First-principles data

With HSE06 hybrid DFT, we obtain for tetragonal C1 Hf1 N3 Ti3 (P4/mmm, #123) a frequency of the lowest Γ-point optical mode (negative values denote imaginary frequencies) of 206.2 cm⁻¹.

With r2SCAN+rVV10, we obtain for rhombohedral graphite (C) (R-3m) (-2% uniaxial strain along [0001]) an average strain perpendicular to the loading direction of -0.008 %.

Calculations on Ti2VMoTe8 (Pmm2) with rev-vdW-DF2 yield a magnetization M of 0.05 μB/atom.

With GW (G0W0 from r2SCAN), we obtain for monoclinic ordered GaTa₀.₂₅Nb₀.₇₅O₄ (C2, #5) (ε_[001] = -3.6%, uniaxial) a calculated E_g^dir of 4.970 eV.

With r2SCAN meta-GGA, we obtain for TaRh2Co (Ama2) a bulk elastic modulus of 279 GPa.

With rev-vdW-DF2, we obtain for alpha-MoB2 (P6/mmm) a c13 of 217.6 GPa, a c33 of 408.1 GPa, a c44 of 148.4 GPa, a polycrystalline Poisson's ratio ν (Hill average) of 0.265, a v_L (polycrystal) of 8.442 km s⁻¹ and a polycrystalline transverse sound velocity of 4.774 km s⁻¹.

With HSE12s, we obtain for tetragonal Hf5 Sb4 (I4/m, #87) a calculated E_gap of 0.00 eV.

Calculations on monoclinic ordered PbCd₂Se₁.₅Te₁.₅ (Cm, #8) (pressure: 3 GPa) with PBEsol+D3(BJ) yield a harmonic average of the effective mass of holes over crystal directions of 0.616 m_e.

Calculations on rhombohedral ordered Cd₀.₂Hg₀.₄Zn₀.₄Te (R3m, #160) with vdW-DF2 yield a volume per atom of 37.2 Å³/atom.

Calculations on Pb3SnSe2Te2 (P4/mmm) (+0.75% uniaxial strain along [110]) with DFT (PBEsol) yield a strain-induced change in total energy of 0.677 meV per atom and a uniaxial stress (+ tensile, − compressive) of 0.961 GPa.

Calculations on triclinic C₁₈H₁₂Br₄ (P1̄, #2) ((001) in-plane biaxial strain of -1.2%) with HSE06+D3 yield a longest H–neighbour distance in the first coordination sphere of 1.087 Å.

With DFT-LDA, we obtain for tetragonal ordered GaTe₀.₅S₀.₅ (P4/mmm, #123) (remark: doubtful) a Fermi-surface average of v_F of 9.103 10⁵ m/s.